Simulation summary

PET-OMAD-S (machine-learned potential) run on ordered Sn0.125Si0.875 (#160), +2% biaxial strain in the (0001) plane finished: energy relative to the unstrained cell = 8.588 meV/atom, mean in-plane stress, positive in tension = 3.112 GPa